{"compound": "trigonal CoCuSnBi", "space_group": "P3m1", "system": "at the lattice parameters of AuCuSnBi", "method": "DFT (PBE)", "mean distance to the nearest neighbour [Å]": 2.680, "mean distance from the Co site to its 8 nearest neighbours [Å]": 2.776}
{"compound": "trigonal ordered Ga₀.₅Al₀.₅N", "space_group": "P3m1", "method": "DFT (PBE)", "volume [Å³ per atom]": 11.2}
{"compound": "rhombohedral PtCo₃Si₄", "space_group": "R3", "method": "r2SCAN+rVV10", "remark": "doubtful: it includes the strain energy of another functional's geometry", "formation energy [eV per atom]": -0.43}
{"compound": "hexagonal copper germanide", "space_group": "P6̄m2", "method": "PBEsol+D3", "remark": "doubtful: it includes the strain energy of another functional's geometry", "formation energy [eV per atom]": 0.11}
{"compound": "orthorhombic Pb₂SbVO₆", "space_group": "Amm2", "system": "uniaxial [010] strain of +2%", "method": "PBE+U", "remark": "doubtful: the cells may be in different spin or electronic states, so their differences needn't come from the stated change", "magnetic moment [μB per atom]": 0.17}
{"compound": "tantalum(IV) sulfide", "system": "isolated sheet, biaxial strain ε∥ = +2%", "method": "MS2", "density of states within about 0.2 eV of the Fermi level [states/eV per atom]": 0.787, "energy relative to the unstrained cell [meV/atom]": 12.69, "mean in-plane stress, positive in tension [N/m]": 3.114}
{"compound": "trigonal Mo₂SSe₂Te", "space_group": "P3m1", "method": "rev-vdW-DF2", "calculated smallest direct gap [eV]": 0.752}
{"compound": "rhombohedral PdFe", "space_group": "R3̄m", "method": "PET-OMat-S (machine-learned potential)", "elastic constant C44 [GPa]": 60.84, "Poisson's ratio (Hill average)": 0.326, "longitudinal speed of sound in a polycrystal [km/s]": 4.997, "transverse speed of sound in a polycrystal [km/s]": 2.537, "elastic Debye temperature [K]": 352.3}